With r2SCAN+U, we obtain for CaCu3O4 [P4/mmm] a net magnetization of 0.00 Bohr magnetons per atom.
With r2SCAN, we obtain for BaIrTe3 [C2/c] a net magnetization of 0.00 Bohr magnetons per atom.